| formula | space group | case | functional | remark | defect formation energy [eV] |
|---|---|---|---|---|---|
| normal spinel magnesium orthotitanate | - | neutral Mg monovacancy, 28 atoms per supercell, pure elements as reference | SevenNet-0+D3(BJ) (machine-learned potential) | - | 9.04 |
| Mo3WS4Se4 | Cm | neutral Se monovacancy (site 2 of 4), 24 atoms per supercell, pure elements as reference | PBE+D3(BJ) | - | 3.12 |
| orthorhombic iron disulphide | - | neutral Cu interstitial, Fe-rich limit, 24-atom supercell | LDA | doubtful: it includes the strain energy of another functional's geometry | 2.37 |
| MoW2Si6 | Fmmm | neutral W monovacancy, 27 atoms per supercell, pure elements as reference | optB88-vdW | doubtful: it includes the strain energy of another functional's geometry | 2.82 |
| Ti3TaSi4 | Pmmm | neutral Ti on the Ta site, 32 atoms per supercell, pure elements as reference | PBE | doubtful: it includes the strain energy of another functional's geometry | -0.65 |
| epsilon-HfH2 | I4/mmm | neutral H vacancy, 48-atom cell, H-rich | PET-OMAD-S (machine-learned potential) | - | 0.86 |
| C15 Cr2Nb | - | neutral Nb monovacancy, Cr-rich limit, 24-atom supercell | r2SCAN | doubtful: it includes the strain energy of another functional's geometry | 4.57 |
| Ge2Si | Pmn21 | neutral Ge vacancy (next to 4 Si), 24-atom cell, Ge-rich | r2SCAN | doubtful | 3.00 |
| wurtzite indium(III) nitride | - | neutral N monovacancy, N-rich limit, 36-atom supercell | PET-OMat-S (machine-learned potential) | - | 1.05 |
| Mg2GeSiO6 | R3 | neutral Mg vacancy (site 2 of 2), 40-atom cell, from the pure elements | MACE-MPA-0 (machine-learned potential) | - | 7.05 |
| wurtzite silicon carbide | - | neutral C monovacancy, C-rich limit, 36-atom supercell | PBE | doubtful: it includes the strain energy of another functional's geometry | 4.72 |
| Al5CoMoTi | P4/mmm | neutral Ti monovacancy, 32 atoms per supercell, pure elements as reference | LDA | doubtful: it includes the strain energy of another functional's geometry | 2.48 |
| cubic vanadium monocarbide | - | neutral vanadium monovacancy, V-rich limit, 32-atom supercell | rev-vdW-DF2 | doubtful: it includes the strain energy of another functional's geometry | 4.69 |
| SrAu2Se4 | I41/a | neutral H interstitial, 28-atom cell, from the pure elements | r2SCAN | doubtful: it includes the strain energy of another functional's geometry | 0.91 |
| CuCrS2 | R3m | neutral Cu-on-Cr antisite, 28-atom cell, from the pure elements | LDA | doubtful: it includes the strain energy of another functional's geometry | 1.32 |
| ordered Ge0.9375Si0.0625 | Pm | neutral Ge monovacancy (site 1 of 15), Si-rich limit, 32-atom supercell | MACE-MPA-0 (machine-learned potential) | - | 1.94 |